Crystal; System; Functional; Remark; Saddle-point energy referenced to the lone neutral dangling bond, a free H2 molecule and a hole at the In0.5Ga0.5As VBM [eV]
As DB (AsGaIn back-bonded) near Al2O3/In0.5Ga0.5As(001) with As termination; 1.4 Å into the In0.5Ga0.5As from interface 2, the lower As-terminated (001) face of In0.5Ga0.5As against Al2O3, total charge +1, reaction: As-H + H in a bond of the channel → bare As + H2; r2SCAN; "one path at one site in one model; the bonds that change differ from those named; more than one step, with one saddle converged; not checked against measurements"; 1.31